DFT results

formula  symmetry  system  theory  remark  result
ordered Mg₀.₇₅Zn₀.₂₅WO₄  #5  -  r²SCAN  -  direction-averaged hole mass mh (harmonic mean) 2.447 m₀; ZnWO₄–MgWO₄ mixing energy (P2/c endmembers as reference) -0.253 meV/atom
ThSe₂Cl₂  #12  nanosheet, 3-layer stack  r²SCAN+rVV10  -  direction-averaged hole mass mh (harmonic mean) 2.877 m₀
Ga₂InTeSSe  #8  -  rev-vdW-DF2  -  direction-averaged hole mass mh (harmonic mean) 0.906 m₀; InGa₂Te₂Se–InGa₂S₂Se mixing energy (Cm endmembers as reference) 10.21 meV/atom
Ga₂CdGeO₆  #15  -  r²SCAN+D3(BJ)  doubtful  direction-averaged hole mass mh (harmonic mean) 8.170 m₀
B₈P₂As₂BiSb₃  #6  -  PBEsol  -  direction-averaged hole mass mh (harmonic mean) 0.244 m₀; B₄PAsSb₂–B₄PAsBi₂ mixing energy (R3m endmembers as reference) 1.087 meV/atom
MgCu2SiSSe3  Cm  -  PBEsol+D3  -  direction-averaged hole mass mh (harmonic mean) 0.449 m₀
ordered Sn₀.₅Ge₀.₂₅Si₀.₂₅O₂  #10  -  r²SCAN  -  direction-averaged hole mass mh (harmonic mean) 1.415 m₀; Γ-point frequency of the computational cell's topmost phonon branch 865.3 1/cm
ordered Cd₀.₂Zn₀.₈Se₀.₂Te₀.₈  #44  -  r²SCAN+D3(BJ)  -  direction-averaged hole mass mh (harmonic mean) 0.258 m₀
ordered Al₀.₈In₀.₂P₀.₆Sb₀.₄  #44  -  PBEsol  -  direction-averaged hole mass mh (harmonic mean) 0.307 m₀; In₅P₃Sb₂–Al₅P₃Sb₂ mixing energy (Imm2 endmembers as reference) 12.64 meV/atom
ordered AlP₀.₄As₀.₂Sb₀.₄  #44  -  TASK  -  direction-averaged hole mass mh (harmonic mean) 0.324 m₀
GaAl₂InBP₅  #8  -  r²SCAN  -  direction-averaged hole mass mh (harmonic mean) 0.331 m₀
YNbO4  I41/amd  -  HSE06  -  direction-averaged hole mass mh (harmonic mean) 1.521 m₀
lutetium digermanate  #12  -  vdW-DF2  -  direction-averaged hole mass mh (harmonic mean) 2.977 m₀
V₂MgCl₆  #12  -  r²SCAN+D3(BJ)  not the ground state; doubtful  direction-averaged hole mass mh (harmonic mean) 5.510 m₀
Zn₃Mg₃SeO₅  #155  -  r²SCAN  -  direction-averaged hole mass mh (harmonic mean) 1.263 m₀
Ga₃PAsSb  #36  -  PBEsol  doubtful: the gap is so narrow that the bands may be inverted  direction-averaged hole mass mh (harmonic mean) 0.087 m₀
Pb₄MgS₄Se  #44  -  revTPSS  -  direction-averaged hole mass mh (harmonic mean) 0.247 m₀
ordered BiSbTe₁.₅Se₁.₅  -  nanosheet  r²SCAN  doubtful  direction-averaged hole mass mh (harmonic mean) 0.315 m₀
Cu2TeBr6  R-3  -  rVV10  doubtful  direction-averaged hole mass mh (harmonic mean) 1.986 m₀
magnesium boronitride  #123  -  r²SCAN  doubtful  direction-averaged hole mass mh (harmonic mean) 1.045 m₀
Ge2SnF8  C2/m  -  optB88-vdW  -  direction-averaged hole mass mh (harmonic mean) 2.087 m₀
In2Al3P3S3  Pmm2  -  r²SCAN  -  direction-averaged hole mass mh (harmonic mean) 1.094 m₀; GH 26.51 GPa; isotropic Young's modulus in the Voigt–Reuss–Hill (VRH) scheme 67.88 GPa; νH 0.280; polycrystalline longitudinal sound velocity 5.174 km s⁻¹; shear sound speed (polycrystalline) 2.858 km s⁻¹
Li2TeF6  P312  -  TASK  -  direction-averaged hole mass mh (harmonic mean) 2.527 m₀
In3Ga3STe5  Cm  sheet, 1 layer  r²SCAN+D3(BJ)  -  direction-averaged hole mass mh (harmonic mean) 0.446 m₀